Computed values

Compound, Space group, Functional, Threshold energy for direct absorption of 1 per micrometer [eV], Calculated absorption threshold measured from the band-gap energy [eV], Threshold energy for direct absorption of 10 per micrometer [eV], α_dir(589 nm) [per μm], Photovoltaic efficiency limit of a 0.5 μm film from direct optical transitions [%]
NbFeO3F, "P2_1/m, no. 11", r2SCAN+U shifted to the HSE06 gap, 3.28, 0.53, 4.29, 0.00, 1.8
Sr3Al2Se6O18, "R-3c, no. 167", r2SCAN shifted to the HSE06 gap, 5.62, 0.24, 5.88, 0.00, 0.0